We ran DFT-r2SCAN on ScZr2Ti2 (space group P4/mbm) and found that its energy width ΔE of the hyperbolic window is 0.00 eV and its absorptive part ε<sub>2</sub> of the interband dielectric function averaged from 800 to 2500 nm is 36.
We ran DFT-r2SCAN on BaRh<sub>3</sub>In<sub>2</sub> (space group P6/mmm) and found that its energy width ΔE of the hyperbolic window is 0.00 eV and its absorptive part ε<sub>2</sub> of the interband dielectric function averaged from 800 to 2500 nm is 31.
We ran DFT-r2SCAN on La<sub>4</sub>Ag<sub>3</sub>Zn<sub>2</sub> (space group P-3m1) and found that its energy width ΔE of the hyperbolic window is 0.00 eV and its absorptive part ε<sub>2</sub> of the interband dielectric function averaged from 800 to 2500 nm is 42.
We ran DFT-r2SCAN on ErPdPb (space group P-62m) and found that its energy width ΔE of the hyperbolic window is 0.13 eV and its absorptive part ε<sub>2</sub> of the interband dielectric function averaged from 800 to 2500 nm is 30.
We ran DFT-r2SCAN on BaCa2Al9 (space group R-3m) and found that its energy width ΔE of the hyperbolic window is 0.00 eV and its absorptive part ε<sub>2</sub> of the interband dielectric function averaged from 800 to 2500 nm is 61.
When Pt<sub>9</sub>In<sub>2</sub>Bi (space group P4/mmm) is calculated with DFT-r2SCAN, the energy width ΔE of the hyperbolic window is 0.00 eV and the absorptive part ε<sub>2</sub> of the interband dielectric function averaged from 800 to 2500 nm is 36.
We ran DFT-r2SCAN on LaMg<sub>4</sub>Cu<sub>2</sub> (space group Cmmm) and found that its energy width ΔE of the hyperbolic window is 0.00 eV and its absorptive part ε<sub>2</sub> of the interband dielectric function averaged from 800 to 2500 nm is 38.
When BaPd6As2 (space group P4/mmm) is calculated with DFT-r2SCAN, the energy width ΔE of the hyperbolic window is 0.00 eV and the absorptive part ε<sub>2</sub> of the interband dielectric function averaged from 800 to 2500 nm is 38.
When YIn<sub>5</sub> (space group Cmmm) is calculated with DFT-r2SCAN, the energy width ΔE of the hyperbolic window is 0.00 eV and the absorptive part ε<sub>2</sub> of the interband dielectric function averaged from 800 to 2500 nm is 76.
We ran DFT-r2SCAN on Ba<sub>2</sub>Ni<sub>5</sub>Ge<sub>4</sub> (space group C2/m) and found that its energy width ΔE of the hyperbolic window is 0.00 eV and its absorptive part ε<sub>2</sub> of the interband dielectric function averaged from 800 to 2500 nm is 25.
We ran DFT-r2SCAN on InGa<sub>2</sub>Ge<sub>2</sub> (space group I4/mmm) and found that its energy width ΔE of the hyperbolic window is 0.00 eV and its absorptive part ε<sub>2</sub> of the interband dielectric function averaged from 800 to 2500 nm is 50.
We ran DFT-r2SCAN on Sr<sub>3</sub>Ir<sub>2</sub>Ge<sub>3</sub> (space group Cmcm) and found that its energy width ΔE of the hyperbolic window is 0.00 eV and its absorptive part ε<sub>2</sub> of the interband dielectric function averaged from 800 to 2500 nm is 27.
We ran DFT-r2SCAN on Sr<sub>2</sub>Mg<sub>5</sub>Zn<sub>4</sub> (space group C2/m) and found that its energy width ΔE of the hyperbolic window is 0.00 eV and its absorptive part ε<sub>2</sub> of the interband dielectric function averaged from 800 to 2500 nm is 39.
We ran DFT-r2SCAN on ScCu<sub>6</sub>Ga<sub>6</sub> (space group Immm) and found that its energy width ΔE of the hyperbolic window is 0.00 eV and its absorptive part ε<sub>2</sub> of the interband dielectric function averaged from 800 to 2500 nm is 40.
When TbMgNi (space group Cmcm) is calculated with DFT-r2SCAN, the energy width ΔE of the hyperbolic window is 0.00 eV and the absorptive part ε<sub>2</sub> of the interband dielectric function averaged from 800 to 2500 nm is 35.
When PrPdAl (space group P-62m) is calculated with DFT-r2SCAN, the energy width ΔE of the hyperbolic window is 0.00 eV and the absorptive part ε<sub>2</sub> of the interband dielectric function averaged from 800 to 2500 nm is 41.
When Ba<sub>8</sub>RhAu<sub>2</sub>Ga (space group Cmmm) is calculated with DFT-r2SCAN, the energy width ΔE of the hyperbolic window is 0.00 eV and the absorptive part ε<sub>2</sub> of the interband dielectric function averaged from 800 to 2500 nm is 24.
We ran DFT-r2SCAN on ZrZn<sub>8</sub> (space group I4/mmm) and found that its energy width ΔE of the hyperbolic window is 0.00 eV and its absorptive part ε<sub>2</sub> of the interband dielectric function averaged from 800 to 2500 nm is 41.
When ScZn<sub>3</sub> (space group Pnma) is calculated with DFT-r2SCAN, the energy width ΔE of the hyperbolic window is 0.00 eV and the absorptive part ε<sub>2</sub> of the interband dielectric function averaged from 800 to 2500 nm is 37.
We ran DFT-r2SCAN on SrIn<sub>2</sub>Ga (space group P4/nmm) and found that its energy width ΔE of the hyperbolic window is 0.21 eV and its absorptive part ε<sub>2</sub> of the interband dielectric function averaged from 800 to 2500 nm is 22.
When SrIr<sub>2</sub> (space group P6<sub>3</sub>/mmc) is calculated with DFT-r2SCAN, the energy width ΔE of the hyperbolic window is 0.00 eV and the absorptive part ε<sub>2</sub> of the interband dielectric function averaged from 800 to 2500 nm is 42.
When CsCu<sub>2</sub>Se<sub>2</sub> (space group I4/mmm) is calculated with DFT-r2SCAN, the energy width ΔE of the hyperbolic window is 0.50 eV and the absorptive part ε<sub>2</sub> of the interband dielectric function averaged from 800 to 2500 nm is 2.4.
We ran DFT-r2SCAN on ScAu (space group P2<sub>1</sub>/m) and found that its energy width ΔE of the hyperbolic window is 0.00 eV and its absorptive part ε<sub>2</sub> of the interband dielectric function averaged from 800 to 2500 nm is 40.
When Pd<sub>3</sub>PtAs<sub>2</sub> (space group Cmc2<sub>1</sub>) is calculated with DFT-r2SCAN, the energy width ΔE of the hyperbolic window is 0.00 eV and the absorptive part ε<sub>2</sub> of the interband dielectric function averaged from 800 to 2500 nm is 49.